Calculated properties

PET-OMAD-S (machine-learned potential) gives Ta4 W5 [P$\bar{3}$m1] (remark: without LO-TO splitting) a top zone-centre optical mode of 194 cm-1.

DFT (LDA) gives H1 Ni1 S2 [Pmn2$_{1}$] an electronic DOS in a window of about ±0.2 eV centered on the Fermi energy of 0.264 states/eV per atom.

DFT (r2SCAN) predicts that AlB4N3P2 [R3m] has a reciprocal of the direction-averaged inverse hole effective mass of 0.376 m_0 and a median optical transition energy of 7.813 eV.

r2SCAN-L predicts that Al5 Ta1 Ti6 [P2/m] has an electronic DOS in a window of about ±0.4 eV centered on the Fermi energy of 0.827 states/eV per atom.

hybrid DFT (HSE06) predicts that Be1 Ga2 Te4 [I$\bar{4}$] has a computed bandgap of 1.62 eV.

SCAN predicts that PdWS2Se2 [P-3m1] has an electronic DOS in a window of about ±0.2 eV centered on the Fermi energy of 0.280 states/eV per atom.

TASK gives C6H2B2Cl2O4 [P-1] (remark: doubtful) a CBM effective mass of 2.99 m_0.

r2SCAN+D3(BJ) predicts that NaAs3O4I2 [Amm2] (at 8 GPa) has a CBM effective mass of 0.36 m_0.